First-principles data

Calculations on tetragonal MnCoS₂ (#115) with HSE06+D3(BJ) yield a density of electronic states g(E) within roughly 0.2 eV on either side of the Fermi level of 0.179 states/eV per atom and a Fermi velocity averaged over the Fermi surface of 5.853 10⁵ m/s.

Calculations on trigonal AgAl₅(101̄0) (#164) (slab thickness = 7.4 Å) with r²SCAN+SOC yield a surface energy γ of 0.93 J m-2.

Calculations on H_O in matlockite-type EuOCl (1 out of 8) with r²SCAN yield a density of electronic states g(E) within roughly 0.4 eV on either side of the Fermi level of 0.531 states/eV per atom, a spin polarization near the Fermi level of 100 %, a total magnetic moment per cell of 49 μ_B and a maximum local spin moment of 6.148 μ_B.

Calculations on Cd_Pd (site 4 of 4) in triclinic Sc₃Pd₇ (#2) (1 out of 21) with MACE-MPA-0 (machine-learned potential) yield an energy of substitution of 0.58 eV.

Calculations on monoclinic La₄AuZn₂Al (#12) with PET-OMAD-S (machine-learned potential) (remark: doubtful: this method may have relaxed the cell to another structure than the given one) yield an average volume per atom of 25.4 Å^3/atom.

With r²SCAN, we obtain for Si_Pt in L10 CoPt (1 out of 16) a density of electronic states g(E) within roughly 0.4 eV on either side of the Fermi level of 0.786 states/eV per atom, a spin polarization near the Fermi level of -64.19 %, a total magnetic moment per cell of 38.07 μ_B and a maximum local spin moment of 2.187 μ_B.

With PBEsol, we obtain for a (110)-oriented slab of Ta₃Nb₄Rh (approx. thickness 9 Å, V instead of the outermost Nb) an avg. NN distance r_NN of 2.615 Å, a geometric thickness (center to center of the outermost atoms) of 6.640 Å and a first-neighbor distance from a substitutional site to the film's host atoms of 2.578 Å.

With r²SCAN+SOC, we obtain for Ti_Zr in tetragonal ZrTaV₂Ge₂ (#99) (1 out of 4) a density of electronic states g(E) within roughly 0.4 eV on either side of the Fermi level of 0.450 states/eV per atom.

With rev-vdW-DF2, we obtain for neutral Au_Ca in hexagonal Ca₂AuCuP₂ (#187) (pure-element reservoirs, 24-atom supercell) (remark: doubtful: it includes the strain energy of another functional's geometry) a formation energy of 3.35 eV.

Calculations on neutral Au_Ag (12-fold site) in orthorhombic Au₈Ag₃In₂ (#65) (pure-element reservoirs, 26-atom supercell) with PBEsol yield a formation energy of 0.06 eV.

Calculations on monoclinic ZnWO₄(010) (#14) (slab thickness = 4.7 Å) with HISS (remark: doubtful: the cells may differ in a second way, such as a distortion that only some of them made, so their differences needn't come from the stated change) yield a calculated band gap E_g of 5.22 eV.

With HSE06, we obtain for the (100) surface of CoTi2S4 (C2/m) (11.0 Å film) a magnetic moment of 0.41 Bohr magnetons per atom.

With r²SCAN, we obtain for tetragonal Ti₄VFe₅ (#123) (remark: doubtful) an a of 2.992 Å, a unit-cell parameter c of 14.91 Å, a mass density of 6.488 g cm⁻³, an avg. NN distance r_NN of 2.570 Å and a shortest interatomic distance d_min of 2.545 Å.

Calculations on cubic TiCoNiZn (#216) with r²SCAN+rVV10 yield an average volume per atom of 12.0 Å^3/atom.

Calculations on monoclinic PtAg₃(010) (#12) (slab thickness = 5.7 Å) with r²SCAN+SOC (remark: doubtful: it includes the strain energy of another functional's geometry) yield a surface energy γ of 1.30 J m-2.

With SCAN, we obtain for orthorhombic AlB₂PAs₂(100) (#44) (slab thickness = 8.8 Å) a CBM depth below vacuum of 4.72 eV.

With r²SCAN, we obtain for Ga2Al3N5 (C2/m) (remark: doubtful) a m_e* of 0.37 m0.

Calculations on monoclinic Sc₄BBrCl₄(010) (#12) (slab thickness = 7.1 Å) with r²SCAN+SOC (remark: doubtful: it includes the strain energy of another functional's geometry) yield a surface energy γ of 0.99 J m-2.

Calculations on hexagonal Ti₄SiC₂S(112̄0) (#187) (slab thickness = 4.6 Å) with r²SCAN yield a vacuum work function of 3.68 eV.

With r²SCAN0, we obtain for neutral V_Te in rhombohedral Zn₃S₂Te (#160) (24-atom supercell) a calculated largest eigenvalue gap in the neighborhood of the Fermi level of 2.318 eV and a calculated HOMO-LUMO gap of 2.318 eV.

With r²SCAN, we obtain for neutral V_N in trigonal Li₁₄P₂N₆O₃ (#147) (25-atom supercell) a calculated largest eigenvalue gap in the neighborhood of the Fermi level of 1.875 eV and a calculated HOMO-LUMO gap of 0.555 eV.

With r²SCAN+rVV10, we obtain for tetragonal Ti₄WRu₃ (#123) a formation energy per atom of -0.62 eV per atom.

With rMS-RPBEl, we obtain for rhombohedral In₂Te₃(101̄1) (#167) (slab thickness = 9.2 Å) an ionization potential of 5.34 eV.

Calculations on 2H-SiC (#186) with TASK yield a calculated largest eigenvalue gap in the neighborhood of the Fermi level of 3.039 eV and a calculated HOMO-LUMO gap of 3.039 eV. In the lab, it shows a band gap of 3.2 eV (2H).

With HSE06, we obtain for orthorhombic KCuS(001) (#62) (slab thickness = 6.2 Å) a surface energy γ of 0.20 J m-2.

Calculations on Fr4Mg2SeS3 (Cm) with r²SCAN yield a m_e* of 0.25 m0.

Calculations on a sheet of UO2F2 (R-3m) (3 layers) with r²SCAN+rVV10+SOC yield a cleavage energy of 0.22 J m-2.

With HSE06, we obtain for the (001) surface of AgGaOS (P21/c) (11.6 Å film) an ionization potential of 6.82 eV.

With MS-PBEl, we obtain for Cl_N (next to 4 Nb, 1 Ti and 1 Zr) in tetragonal Zr₂TiNbN₄ (#99) (1 out of 16) (remark: doubtful: it includes the strain energy of another functional's geometry) an energy of substitution of 4.29 eV.

With mBEEF, we obtain for orthorhombic HfAuIn(001) (#63) (slab thickness = 8.4 Å) a density of electronic states g(E) within roughly 0.2 eV on either side of the Fermi level of 0.514 states/eV per atom.

Calculations on hexagonal Ni₃Al(0001) (#194) (slab thickness = 8.1 Å) with PBEsol yield a surface energy γ of 2.23 J m-2.

With r²SCAN+rVV10, we obtain for a 2D sheet of orthorhombic CrGaSe₃ (#36) (thickness 1 layer) an avg. NN distance r_NN of 2.415 Å, a geometric thickness (center to center of the outermost atoms) of 7.094 Å, an a of 3.762 Å and a b of 6.157 Å.